## BiRuTa (F-43m)
PBEsol results
B_0: 174 GPa

## In2Al3As4Bi (R3m)
PBEsol results
B_0: 58 GPa

## SnCuLa (P63mc)
HSE06 results
remark: doubtful
B_0: 68 GPa

## NiTa (Cmcm)
PET-OMat-S (machine-learned potential) results
B_0: 197 GPa